Calculations on the initial uptake of MoCl5 after the inhibitor aniline (100 Pa; a layer with a one-molecule gap in each cell wherever it stays) on pristine Mo(110) compared to a-Ta₂O₅ with a surface OH density of 4.7 per nm² (precursor supplied at 10 Pa) with transition-state theory on rev-vdW-DF2//r²SCAN+rVV10 (no better than guessing on published processes) (remark: this method missed its lab check on sticking probabilities; first steps on ideal surfaces, not a film's selectivity; one patch of a glass that a learned potential made; the slab has a lower form; this approach missed its lab check on selectivity; uptake on Mo(110) may be too high; uptake on Ta2O5 may be too low) yield a log10 of the uptake rate on Mo(110) over that on Ta2O5 (400 °C) of 5.2 and a log10 of the uptake rate on Mo(110) over that on Ta2O5 (550 °C) of 5.0.